DFT results

Calculations on TiRuAgGa (space group I-4m2) with r2SCAN yield a resistivity times mean free path, ρλ (in the basal plane) of 9.491 10⁻¹⁶ Ω m² and a resistivity times mean free path, ρλ (along c) of 16.52 10⁻¹⁶ Ω m².